DFT results

orthorhombic ordered Sn0.5Si0.5O2 (space group F222), (001) biaxial strain, ε_∥ = -3%, ε_⊥ = 0 | PBE+D3(BJ) | CBM effective mass: 0.59 m₀
rhombohedral YIn3O6 (space group R3) | GGA-PBEsol | CBM effective mass: 0.25 m₀